{"compound": "BiAs3", "space_group": "R-3m", "system": "(0001) surface, 11.0 Å film", "method": "v2-sregTM", "computed Eg [eV]": 0.00}